Computed values

Formula  Symmetry  Theory  Mean net atomic charge of Ag from Bader analysis [e]  Mean net atomic charge of Mn from Bader analysis [e]  Mean net atomic charge of Cl from Bader analysis [e]
MnAg3Cl7  Cm  r2SCAN+U+rVV10  0.71  1.58  -0.53